Relaxed structures from a DFT study of HNMe2 adsorbed on bare GaSb(110)

They can include metastable forms and reference structures, such as a clean host or a free molecule. Learned potentials proposed many of the starting structures, and made any amorphous part.

A slab (C2Ga30H7NSb30), relaxed in r2SCAN+rVV10 with the first 24 atoms held:
70
Lattice="12.9496 0 0 0 12.209 0 0 0 30" pbc="T T F"
Sb 2.157 4.775 5.002
Sb 6.475 4.777 5
Sb 10.793 4.775 5.002
Sb 2.159 10.876 5
Sb 6.475 10.875 5.001
Sb 10.791 10.876 5
Ga 0 3.484 5.759
Ga 4.317 3.487 5.758
Ga 8.633 3.487 5.758
Ga 0 9.585 5.756
Ga 4.316 9.586 5.758
Ga 8.633 9.586 5.758
Sb 0 1.48 7.437
Sb 4.318 1.482 7.436
Sb 8.632 1.482 7.436
Ga 2.156 6.043 7.356
Ga 6.475 6.041 7.355
Ga 10.794 6.043 7.356
Sb 0 7.59 7.443
Sb 4.316 7.584 7.438
Sb 8.634 7.584 7.438
Ga 2.16 12.147 7.351
Ga 6.475 12.145 7.352
Ga 10.789 12.147 7.351
Ga 4.319 3.043 9.58
Ga 8.621 3.048 9.578
Ga 12.937 3.066 9.566
Sb 2.161 4.59 9.593
Sb 6.464 4.599 9.602
Sb 10.777 4.595 9.588
Ga 0.011 9.127 9.596
Ga 4.33 9.11 9.62
Ga 8.634 9.126 9.599
Sb 2.171 10.661 9.565
Sb 6.476 10.668 9.584
Sb 10.803 10.659 9.574
Sb 8.643 1.423 11.673
Sb 4.316 1.457 11.704
Sb 12.945 1.502 11.692
Ga 2.135 12.167 11.745
Ga 2.196 6.067 11.822
Ga 10.792 6.055 11.827
Sb 0.01 7.587 11.761
Sb 8.619 7.584 11.767
Sb 4.317 7.656 11.837
Ga 6.467 12.115 11.822
Ga 10.812 12.132 11.786
Ga 6.448 6.048 11.859
Ga 4.362 3.434 13.398
Ga 8.741 3.386 13.351
Ga 0.035 3.471 13.403
Ga 8.59 9.602 13.435
Ga 12.911 9.623 13.407
Ga 4.229 9.507 13.765
Sb 6.584 4.616 14.131
Sb 2.068 11.004 14.101
Sb 2.205 4.74 14.155
Sb 10.823 4.745 14.167
Sb 6.451 10.911 14.188
Sb 10.755 10.901 14.158
H 4.807 6.646 14.867
H 3.057 8.028 15.502
N 3.991 8.428 15.588
C 4.949 7.322 15.705
H 5.963 7.721 15.663
H 4.813 6.766 16.636
H 3.29 10.09 16.684
C 4.027 9.294 16.782
H 5.019 9.738 16.857
H 3.824 8.71 17.683
